Calculated properties

| Formula | Case | Theory | Remark | Result |
|---|---|---|---|---|
| reaction Ir(acac)3* + H* → Ir(acac)2* + Hacac* on Ir(211) | Hacac: acetylacetone (enol), acac: acetylacetonate | harmonic transition-state theory on optB88-vdW//rev-vdW-DF2 | the same calculation in rev-vdW-DF2 missed its lab check on barriers; the path may rise further; only an estimate, as no saddle converged | log10 of the forward rate constant in s⁻¹ (200 °C, per site at unit coverages) -7.8; log10 of the forward rate constant in s⁻¹ (300 °C, per site at unit coverages) -3.9; log10 of the forward rate constant in s⁻¹ (400 °C, per site at unit coverages) -1.2; log10 of the backward rate constant in s⁻¹ (300 °C, per site at unit coverages) -25.2 |
| the reaction CH3CH2CH2CH2* → CH3CH2CH2CH* + H* on Si-terminated C49-TiSi2(021) (axes a < c < b) | - | harmonic transition-state theory on RPBE//rev-vdW-DF2 | - | log10 of the forward rate constant in s⁻¹ (200 °C) 4.9; log10 of the forward rate constant in s⁻¹ (300 °C) 6.3; log10 of the forward rate constant in s⁻¹ (400 °C) 7.4; log10 of the backward rate constant in s⁻¹ (300 °C, per site at unit coverages) 9.4 |
| PFO(ads) → PO(ads) + F(ads) on the Rh(211) surface | - | harmonic transition-state theory on rev-vdW-DF2 | this method missed its lab check on barriers | log10 of the forward rate constant in s⁻¹ (200 °C) 5.7; log10 of the forward rate constant in s⁻¹ (300 °C) 7.0; log10 of the forward rate constant in s⁻¹ (400 °C) 7.9; log10 of the backward rate constant in s⁻¹ (300 °C, per site at unit coverages) 3.7 |
| the reaction CH3CHCH* → CH3CCH* + H* on Al/Ir-terminated IrAl(110) | - | harmonic transition-state theory on rev-vdW-DF2 | this method missed its lab check on barriers | log10 of the forward rate constant in s⁻¹ (200 °C) 9.0; log10 of the forward rate constant in s⁻¹ (300 °C) 9.8; log10 of the forward rate constant in s⁻¹ (400 °C) 10.3; log10 of the backward rate constant in s⁻¹ (300 °C, per site at unit coverages) 3.0 |
| C2H2(ads) → CHC(ads) + H(ads) on the Ru(10-11) surface | - | harmonic transition-state theory on r2SCAN+rVV10//rev-vdW-DF2 | the same calculation in rev-vdW-DF2 missed its lab check on barriers | log10 of the forward rate constant in s⁻¹ (200 °C) 8.3; log10 of the forward rate constant in s⁻¹ (300 °C) 9.2; log10 of the forward rate constant in s⁻¹ (400 °C) 9.8; log10 of the backward rate constant in s⁻¹ (300 °C, per site at unit coverages) 5.0; log10 of the reaction probability per collision from the gas (300 °C) 0.0 |
| decomposition of surface-bound CO into carbon and O adatoms on Mo(321) | - | harmonic transition-state theory on optB88-vdW//rev-vdW-DF2 | the same calculation in rev-vdW-DF2 missed its lab check on barriers | log10 of the forward rate constant in s⁻¹ (200 °C) 7.1; log10 of the forward rate constant in s⁻¹ (300 °C) 8.0; log10 of the forward rate constant in s⁻¹ (400 °C) 8.7; log10 of the backward rate constant in s⁻¹ (300 °C, per site at unit coverages) -3.4; log10 of the reaction probability per collision from the gas (300 °C) 0.0 |
| the reaction SiN* → N* + Si* on Si-terminated MnP-type RhSi(011) (axes b < a < c) | - | harmonic transition-state theory on optB88-vdW//rev-vdW-DF2 | the same calculation in rev-vdW-DF2 missed its lab check on barriers | log10 of the forward rate constant in s⁻¹ (200 °C) -0.2; log10 of the forward rate constant in s⁻¹ (300 °C) 2.1; log10 of the forward rate constant in s⁻¹ (400 °C) 3.7; log10 of the backward rate constant in s⁻¹ (300 °C, per site at unit coverages) 8.7 |
| reaction Ta(NH3)Cp(CO)* → TaCp(CO)* + NH3* on N-terminated ε-TaN(10-11) | - | harmonic transition-state theory on r2SCAN+rVV10//rev-vdW-DF2 | the same calculation in rev-vdW-DF2 missed its lab check on barriers; the barrier may be far too high, as the path may not begin at the reactant's lowest pose | log10 of the forward rate constant in s⁻¹ (200 °C) 6.5; log10 of the forward rate constant in s⁻¹ (300 °C) 7.8; log10 of the forward rate constant in s⁻¹ (400 °C) 8.8; log10 of the backward rate constant in s⁻¹ (300 °C, per site at unit coverages) -0.5 |